{"formula": "Rb3ReO5(010) surface", "sg": "P-1, no. 2", "xc": "r²SCAN", "specific surface energy [J m-2]": 0.22}
{"formula": "BeGeF6(10-14) surface", "sg": "R-3, no. 148", "xc": "r²SCAN", "specific surface energy [J m-2]": 0.36}
{"formula": "monoclinic WO3(10-1) surface", "sg": "P21/c, no. 14", "xc": "r²SCAN", "specific surface energy [J m-2]": 0.66}
{"formula": "Li4Ag3Se", "sg": "Cmcm", "case": "(191) surface", "xc": "r²SCAN", "specific surface energy [J m-2]": 0.63}
{"formula": "NaSr6Mg23(100) surface", "sg": "Fm-3m, no. 225", "case": "same facet, different termination", "xc": "r²SCAN", "specific surface energy [J m-2]": 0.69}
{"formula": "CdAlGe3Si3AsS(0001) surface", "sg": "R3m, no. 160", "xc": "r²SCAN", "remark": "may be polar", "specific surface energy [J m-2]": 0.92}
{"formula": "hexagonal MoP(20-21) surface", "xc": "r²SCAN", "specific surface energy [J m-2]": 2.26}
{"formula": "Hg2Ni3O8(201) surface", "sg": "C2/m, no. 12", "case": "without spin polarization", "xc": "r2SCAN+U", "specific surface energy [J m-2]": 1.38}